* LaYMn2Ru2P4 in C222: DFT-PBEsol aggregate compressional wave velocity VP 6.158 km/s, shear sound speed (polycrystalline) 3.644 km/s, θD from the mean sound velocity 484.0 K
* hafnium tin nitride (Hf₂SnN) in R3̄m: DFT-r2SCAN (remark: doubtful; without LO-TO splitting) ω_max(Γ) 530 cm^-1